Calculated properties

1. amorphous InGaZnO4 of low density (4.75 g/cm³), H atom (of a hydroxyl; nearest O at 0.965 and 2.81 Å; its O has Zn at 1.90 Å (which has 4 O), In at 2.42 Å (5 O)) at interstitial H (charge -1; as a hydroxyl; nearest metals Zn at 2.5 Å, In at 2.9 Å, Ga at 3.3 Å, Ga at 3.4 Å and Zn at 3.6 Å): r2SCAN meta-GGA (remark: such values missed their lab check, which had only other elements; a learned potential made the glass; it may ionize in a larger cell; metals trap two of the electrons, and in HSE06 such forms are almost never as stable as charge +1) ²H quadrupolar coupling constant (C_Q) 0.309 MHz, EFG asymmetry parameter η 0.04